{"compound": "CF4 adsorbed on amorphous SiO2 with 4.1 OH per nm²", "system": "coverage 0.69 per nm², intact", "method": "r2SCAN+rVV10", "remark": "one small patch, and a learned potential made the glass; the surface is metastable, as it has a lower form", "surface deformation energy [eV]": 0.00, "deformation energy of the adsorbate [eV]": 0.00, "E_int between the deformed adsorbate and surface [eV]": -0.36, "nonlocal correlation contribution to the adsorption energy (dispersion) [eV]": -0.22, "ΔZPE of adsorption [eV]": 0.01, "highest-frequency harmonic mode of the adsorbate [cm-1]": 1242}